First-principles data

Crystal & Symmetry & System & Theory & Remark & Result \\
\hline
amorphous 5:1:3 indium-gallium-zinc oxide & - & 12 O atoms (those within 4 Å of the defect) at an O vacancy (charge 0; the missing O was bonded to 2 In, 1 Ga and 1 Zn; nearest metals Ga at 1.8 Å, In at 2.1 Å, In at 2.1 Å, Zn at 2.5 Å and Ga at 3.5 Å) & r2SCAN & not checked against measurements; a learned potential made the glass & mean initial-state chemical shift in O 1s binding energy with respect to the same sites in the defect-free host -0.01 eV \\
clean (110) facet of W & - & reaction Hf(MeCp)2Me(OMe) → Hf(MeCp)2(OMe)* + Me* (Hf(MeCp)2Me(OMe) = methoxo(methyl)bis(methylcyclopentadienyl)hafnium) at a full inhibitor layer of pyridine (bound by pyridine → C5H4N* + ½ H2; 4.7 per nm²), less one molecule per cell,, 1.48 nm² supercell, gas pressure 10 Pa & transition-state theory on rev-vdW-DF2//r2SCAN+rVV10 & not checked against measurements; with estimated vibrations & log10 k$_{fwd}$ (k$_{fwd}$ in s⁻¹, adsorbed reactant) at 250 °C -8.1 \\
amorphous In-Ga-Zn oxide (In:Ga:Zn = 10:1:1) & - & O atom (bonded to 3 In; 3.04 Å from the defect) at an O vacancy (charge 0; the missing O was bonded to 4 In; nearest metals In at 2.0 Å, In at 2.0 Å, In at 2.5 Å, In at 3.0 Å and Zn at 3.4 Å) & HSE06 on r2SCAN geometries & such values missed their lab check; a learned potential made the glass; it may ionize in a larger cell & C_Q(¹⁷O) 4.24 MHz \\
otherwise clean GaN(10$\bar{1}$0) surface & - & reaction C2H5* → H* + C2H4(g) (β-hydride elimination; the group's β H atom goes to a surface Ga atom that is two bonds from its site) at two bonded surface atoms (Ga-C2H5 and N-H), lateral cell area of 1.32 nm² & rev-vdW-DF2//r2SCAN+rVV10 & not checked against measurements & energy of reaction to the separated products 2.07 eV; reaction energy with products still adsorbed 1.30 eV; desorption energy E$_{des}$ (gaseous product) 0.78 eV \\
bare C54-TiSi2(001) & - & pyridine adsorbed, 1.57 nm² cell, gas at 10 Pa & transition-state theory on r2SCAN+rVV10 & not checked against measurements; the slab has a lower form & common logarithm of the fraction of sites occupied by the intact molecule at equilibrium at 250 °C, disregarding reactions -0.1 \\
5-layer stack of GaS in AbbA BccB CaaC AbbA BccB stacking & - & stacking sequence read from the bottom up, capital letters denote anions & rev-vdW-DF2 & not checked against measurements & VBM relative to the vacuum level above -5.904 eV; E$_{C}$ − E$_{vac}$,top -4.222 eV \\
the reaction CH3C(O)2CHC(CH3)O* → acac* + O* on Ir(211) & - & acac: acetylacetonate & rev-vdW-DF2 & not checked against measurements & reaction energy for separately adsorbed reactants and products -1.18 eV \\
the gas-phase dissociative ionization e⁻ + ZrF4(OMe2) → ZrF3(OMe2)⁺ + F + 2 e⁻ & - & - & B2GP-PLYP-D3(BJ)//ωB97X-D3(BJ) & not checked against measurements & reaction threshold energy from thermochemistry at 0 K 12.47 eV \\
cubic HfN (hafnium nitride) & Fm$\bar{3}$m, cubic & vacancy-mediated zinc diffusion, Hf-site species + V_Hf pair, chemical-potential range cut off by elemental precipitation or spontaneous vacancies, stability against other compounds not imposed & PBEsol on r2SCAN geometries & the same calculation in r2SCAN missed its lab check; diffusion in real samples may be far faster & diffusion activation energy at the equilibrium vacancy concentration under Hf-rich conditions 5.70 eV; diffusion activation energy at the equilibrium vacancy concentration under N-rich conditions 3.81 eV \\
β-Si$_{3}$N$_{4}$(0001) with a mixed termination of 6.0 OH nm⁻² and 6.0 NH nm⁻² & - & etch step (*N)SiF3 + HF(g) → *NH + SiF4(g) (HF breaking the last Si-N back bond; once the site has reacted with 2 HF), 1.50 nm² slab model & r2SCAN+rVV10 & this method missed its lab check on barriers; a higher saddle may lie on the way; the reference surface relaxed to a lower form; the surface is metastable, as it has a lower form & activation energy E$_{a}$ with respect to the adsorbed reactant state 0.93 eV; transition-state energy minus the sum of the isolated reactant energies 0.25 eV; energy barrier for the back reaction from the adsorbed product complex 1.29 eV \\
amorphous 4:1:1 indium-gallium-zinc oxide & - & In atom (bonded to 6 O at 2.06 to 2.44 Å), quenched, defect-free, sample ID 1 & r2SCAN & such values missed their lab check, which had only other elements; a learned potential made the glass & QCC C_Q for In-115 -244 MHz; quadrupolar asymmetry parameter η$_{Q}$ 0.27 \\
magnesium aluminate spinel & Fd$\bar{3}$m, cubic & point defect As$_{\mathrm{Al}}$ & DD-RSH-CAM & a charge may not be stable; the host's gap may be too wide & (3-/2-) triple acceptor level above the valence band 7.99 eV; (3-/2-) triple acceptor level below the conduction band 1.24 eV; (4-/3-) transition level above the valence band 8.05 eV; (4-/3-) transition level below the conduction band 1.18 eV \\